Simulation summary

Q: What does PBE0-D3(BJ)//ωB97X-D3(BJ) give for the gas-phase dissociation In(MeCp)Me → InMe + MeCp (remark: not checked against measurements)?
A: The BDE at 0 K is 1.12 eV.

Task: estimate the DD-r²SCAN result for interstitial H next to a substitutional B impurity at the Si site (H_i–B_Si) in beta-silicon nitride (total magnetic moment 0 μB for q = 0 and 1 μB for q = -1, metastable configuration at q = 0) (remark: a lower electronic state was found; one charge is never the lowest (negative U); one vibration describes it poorly; such values missed their lab check).
Answer: SHR in charge state 0, from the geometry of charge state -1 17, effective vibrational quantum ħΩ at charge 0 along the generalized coordinate Q between charge states 0 and -1 313 meV and effective vibrational quantum ħΩ at charge -1 along the generalized coordinate Q between charge states 0 and -1 64 meV

Q: What does ωB97X-D3(BJ) give for the Cu + CH3Cl product channel of the gas-phase CuCl + CH3 reaction?
A: The ΔS‡(298 K, 1 bar) relative to separated reactants on the doublet surface is -127.6 J/(mol K) and the zero-point vibrational energy contribution to the enthalpy of activation from separated reactants along the doublet path is 10.5 kJ/mol.

Q: What does ωB97X-D3(BJ) give for gaseous RuOBr2 (name: dibromooxoruthenium) (remark: a ground state's spin is unsure)?
A: The harmonic wavenumber of normal mode 1 of 6 in order of increasing frequency is 75 1/cm, the harmonic wavenumber of normal mode 2 of 6 in order of increasing frequency is 134 1/cm, the harmonic wavenumber of normal mode 3 of 6 in order of increasing frequency is 184 1/cm, the harmonic wavenumber of normal mode 4 of 6 in order of increasing frequency is 285 1/cm, the harmonic wavenumber of normal mode 5 of 6 in order of increasing frequency is 333 1/cm and the harmonic wavenumber of normal mode 6 of 6 in order of increasing frequency is 1088 1/cm.

Task: estimate the transition-state theory on rev-vdW-DF2//r²SCAN+rVV10 result for the reaction SiH3CH3(g) → SiH2CH3* + H* (dissociative adsorption) at the two atoms of one dimer (bare Si and bare Si) on clean Si0.75Ge0.25(001)-(2×1) surface (lateral cell area of 2.41 nm²) (remark: r2SCAN+rVV10 missed its lab check on barriers; one random arrangement of the alloy).
Answer: decadic logarithm of the rate per available site in 1/s, from the gas phase over the barrier, at 1 Torr and 400 °C 2.4, decadic logarithm of the rate per available site in 1/s, from the gas phase over the barrier, at 1 Torr and 600 °C 2.4, decadic logarithm of the rate per available site in 1/s, from the gas phase over the barrier, at 1 Torr and 800 °C 2.4, decadic logarithm of the rate per available site in 1/s, from the gas phase over the barrier, at 1 Torr and 1000 °C 2.4, log10(k/s⁻¹) from the adsorbed state at 400 °C 9.0 and log10(k/s⁻¹) from the adsorbed state at 600 °C 9.7

Task: estimate the LAK with a full core hole on r²SCAN geometries result for an O atom (neighbours In at 2.10 Å (which has 6 O), In at 2.19 Å (6 O), In at 2.19 Å (6 O)) in In2O3 in the amorphous state (pristine, quenched model 4, 1 eV broadening, energies calibrated against the measured ZnO peak) (remark: such values missed their lab check; a learned potential made the glass).
Answer: leading-edge position of the O K-edge XAS at σ_abs = 0.25 Mb 531.07 eV, center of gravity of the O K-edge absorption from 528 to 548 eV 538.33 eV, photon energy of the 1st of 5 absorption maxima at the oxygen K edge 532.9 eV, energy of the 2nd of 5 maxima in the oxygen K-edge X-ray absorption spectrum 535.1 eV, energy of the 3rd of 5 peaks in the O K-edge XAS spectrum 538.8 eV and energy position of peak 4 of 5 in the O K-edge X-ray absorption near-edge structure 543.9 eV

Q: What does transition-state theory on r²SCAN+rVV10 give for the reaction N-H* + RuO4 → N* and (RuO4·H)* on (111) face of TiN with a complete NH adlayer in the bulk-continuation nitrogen sites (cell footprint 0.93 nm², gas pressure set to 10 Pa) (remark: this method missed its lab check on sticking probabilities; a structure isn't fully relaxed; includes a rearrangement of the surface; the product can fall back, so it assumes a further step that takes 1 s)?
A: The log10 of the net rate per site in s⁻¹ at 150 °C, for this reaction in the absence of competing ones is 1.2, the log10 of the net rate per site in s⁻¹ at 250 °C, for this reaction in the absence of competing ones is 1.1, the log10 of the net rate per site in s⁻¹ at 350 °C, for this reaction in the absence of competing ones is 1.0 and the log10 of the net rate per site in s⁻¹ at 450 °C, for this reaction in the absence of competing ones is 1.0.

Q: What does DFT-HSE06 give for a substitutional Fe impurity at the Ga site (Fe_Ga) in β-gallium oxide (lowest formation energy configuration for each q) (remark: not checked against measurements)?
A: The defect relaxation volume in charge state -1 at EF = E_VBM is 5.2 Å³ and the relaxation volume of the defect with charge -1, electron chemical potential at the CBM is -2.2 Å³.